DFT results

a-Si3N4 with 4.3 NH2/nm² and 4.3 NH/nm², reaction N-H* + Ti(NMe2)4 → N-Ti(NMe2)3* + HNMe2 (Ti(NMe2)4 = tetrakis(dimethylamido)titanium), lateral cell area: 1.16 nm² by r²SCAN+rVV10 (remark: its edge-sharing tetrahedra may be unusually reactive; one patch of a glass that a learned potential made; the slab has a lower form) => length of the new Ti-N bond in the product 1.93 Å